Computed values

monoclinic HfO2 [P21/c], Mg on Hf's site next to Ti on Hf's site, net spin 0 μB at charge -2 and 1 μB at charge -3 by DD-r2SCAN (remark: the pair isn't bound at some charges) → configuration coordinate displacement ΔQ for the -2/-3 transition 1.62 amu^½ Å, largest atom displacement on changing charge state, -2/-3 0.12 Å
(001) IrSi surface [Pnma], MnP-type structure, axes b < a < c, 18.8 Å slab, with a stepped cut in a cell of 5.54 × 6.50 Å, for the outermost Si atom by r2SCAN meta-GGA (remark: r2SCAN probably overstates the clean faces' magnetism) → q$_{Bader}$ 0.92 e, closest Si-Ir contact 2.406 Å
wurtzite GaN [P63mc], N on Ga's site, charge -2, spin 1, about C1 symmetry, nucleus: Ga with 4 N at 1.84 to 2.01 Å, 2.79 Å from the atom with the most spin by PBEsol on HSE06 geometries (remark: the state is in doubt; the ground state is unsure) → ⁶⁹Ga quadrupole coupling constant -32.1 MHz, ∫(ρ↑ − ρ↓) dV over the atom's Voronoi cell 0.004 electrons
a parallel bilayer of H-WTe2 on ZrS2 in AbC CaC stacking, sites lettered from the bottom, anions in capitals, strained to a common lattice by HSE06-D3(BJ) on r2SCAN+rVV10 geometries (remark: not checked against measurements; rough, as the gap is nearly or fully closed; sensitive to the layer spacing, which this method didn't relax) → energy relative to AbC AbA stacking 147.48 meV per unit cell
clean Ge(001)-(2×1) surface, band of the umbrella of CH3 bonded to Si (one mode per cell) at the reacting site after the step SiH3CH3(g) → SiH2CH3* + H* (at the two atoms of one dimer (bare Ge and bare Ge)), slab model with a cell area of 2.6 nm² by DFT (PBEsol) (remark: the product may have lower forms) → vibrational frequency in the harmonic approximation 1203 cm⁻¹
AlN, Hf–Y complex (Hf$_\text{Al}$–Y$_\text{Al}$), charge 0, spin 1/2, about C1 symmetry, nucleus: N with 2 Al at 1.82 to 1.84 Å, 1 Hf at 2.02 Å and 1 Y at 2.19 Å, 2.02 Å from the atom with the most spin by r2SCAN on HSE06 geometries → ¹⁴N nuclear quadrupole coupling constant 0.95 MHz, ∫(ρ↑ − ρ↓) dV over the atom's Voronoi cell 0.055 electrons
gaseous IrF4I2 by PBE0-D3(BJ)//ωB97X-D3(BJ) (remark: the doublet is spin-contaminated, so the true gap may be twice this; a species has a lower, rearranged form; strong spin-orbit coupling is left out) → doublet–quartet gap, E$_{doublet}$ − E$_{quartet}$ 18.5 kJ/mol
amorphous InGaZnO_x (In/Ga/Zn molar ratio 2/3/1), O atom (bonded to 2 In and 2 Ga; 3.01 Å from the defect) at interstitial H (charge -1; as a hydroxyl; nearest metals Ga at 2.4 Å, Ga at 2.5 Å, In at 2.6 Å, Ga at 2.7 Å and In at 2.9 Å) by HSE06 on r2SCAN geometries (remark: such values missed their lab check; a learned potential made the glass; it may ionize in a larger cell; metals trap two of the electrons, and in HSE06 such forms are almost never as stable as charge +1) → ¹⁷O quadrupole coupling C_Q (eQV_zz/h) 3.35 MHz
Mo$_3$Si [Pm$\bar{3}$n], Al-on-Mo substitution (Al$_\text{Mo}$), chemical potentials bounded by the elemental phases or spontaneous vacancy formation, competing compounds not considered by PBEsol on r2SCAN geometries (remark: not checked against measurements) → heat of solution of bulk aluminum at the Mo-rich limit 0.98 eV, heat of solution of bulk aluminum at the Si-rich limit 0.49 eV
α-cristobalite SiO$_2$(101) surface with 2.4 OSi(CH3)3 and 2.4 OH groups per nm², C atom (in a molecule with no bond to the surface; bonded to O and 2 C; one of 2 alike) of intact adsorbed 2,2,6,6-tetramethyl-3,5-heptanedione (enol), at a coverage of 0.61/nm² by r2SCAN ΔSCF on r2SCAN+rVV10 geometries (remark: not checked against measurements; one of several forms of this termination) → core-level C 1s binding-energy shift (relative to C bonded to O and 2 C in gaseous Hthd, a mean over 2 such atoms) -0.08 eV, initial-state part of the C 1s shift (relative to C bonded to O and 2 C in gaseous Hthd, a mean over 2 such atoms) 0.69 eV, final-state (screening) part of the C 1s shift (relative to C bonded to O and 2 C in gaseous Hthd, a mean over 2 such atoms) -0.77 eV
bare Cu(100), ordered monolayer of the carboxylic acid C12H22O2 (R-COOH → RCOO* + ½ H2, R = undec-10-enyl), 3.94 molecules per nm², 1 per cell by BEEF-vdW on rev-vdW-DF2 geometries (remark: this kind of calculation missed its lab check; such changes were mostly too negative) → work function difference (coated minus uncoated) -0.32 eV
reaction Si$_2$Cl$_6$* → SiCl$_2$SiCl$_3$* + Cl* on Si-terminated CoSi$_2$(111) precovered with 5.4 CH$_2$CHCH$_2$ per nm², periodic surface cell of 1.12 square nanometres by RPBE//rev-vdW-DF2 (remark: the barrier may be too high, as the path starts above the reactants' lowest state; the surface itself rearranges; the layer rearranges into a higher form than its reference, and a lower one may exist; the barrier may be too low, as DFT didn't follow the whole path) → E$_{TS}$ − E(gas-phase reactant) 2.09 eV
zinc-blende BP [F$\bar{4}$3m], Mn-on-B substitution (Mn$_\text{B}$) by r2SCAN with HSE06 band edges (remark: a further charge may be stable; this method missed its lab check) → highest stable charge state 1 e
Al$_3$InP$_4$ [P$\bar{4}$3m], interstitial Cr (Cr$_\text{i}$), chemically ordered alloy, elemental reservoirs (Δμ$_i$ = 0 for all species) by HSE06 hybrid DFT (remark: a lower state may be missing; a hybrid suits this metal reservoir poorly; not checked against measurements) → formation energy (E$_F$ = E$_g$/2) 1.05 eV, ground-state defect charge for E$_F$ − E$_V$ = E$_g$/2 1 e, formation energy at the VBM for charge state +2 -0.38 eV, formation energy at the VBM for charge state +1 -0.15 eV, formation energy at the VBM for charge state 0 2.19 eV
(Bi, Sc) co-substituted perovskite BaTiO$_3$ (2 Bi on Ba sites and 2 Sc on Ti sites per 8 formula units), one fully relaxed SQS supercell, Cm symmetry, a$_{pc}$ ≤ b$_{pc}$ ≤ c$_{pc}$ by r2SCAN+rVV10 (remark: this method missed its lab check; the cell is polar, so this may be a frozen ferroelectric's response) → soft-mode frequency along the a axis 71 cm⁻¹, soft-mode frequency (E ∥ b) 71 cm⁻¹, soft-mode frequency ω$_s$ in the c direction 168 cm⁻¹, soft-mode share of the a-axis lattice permittivity 0.14, proportion of the ionic dielectric response along b arising from the soft phonon 0.14, soft-mode fraction of the ionic dielectric tensor component ε$_{ion}$,cc 0.34
amorphous InGaZnO_x (In/Ga/Zn molar ratio 1/2/1), Ga atom (bonded to 4 O at 1.82 to 1.88 Å) (the lower in coupling of 2 such), quenched, defect-free, sample ID 7 by r2SCAN with semicore states (remark: such values missed their lab check; a learned potential made the glass) → ⁷¹Ga NMR quadrupolar coupling parameter C_Q -22.3 MHz